First-principles data

According to AM05, Si substituting for As (next to 6 Nb) in TaNbCAs (P-6m2) (1 in 8) has a density of states within about 0.4 eV of the Fermi level of 0.329 states/eV per atom.

According to PBEsol, Pt incorporated on the Pd sublattice (site 2 of 4) in MnFePd2Ni4 (#6) (Pt doping level: 12.5%) has a density of states within about 0.4 eV of the Fermi level of 0.826 states/eV per atom, a spin polarisation near the Fermi level of -22.28 %, a net spin moment of the cell of 38.6 μB and a largest spin moment on one atom of 3.571 μB.